Calculations on Rb2MgZn2Se4 (C2/m) with r2SCAN yield a mean high-frequency relative permittivity of 4.714 and a zero-frequency electronic refractive index (directional average) of 2.171.

Calculations on Cs2Ba2AsSb (P4mm) (at 0.5 GPa) with PBEsol (remark: doubtful) yield a mean high-frequency relative permittivity of 7.166 and a zero-frequency electronic refractive index (directional average) of 2.677.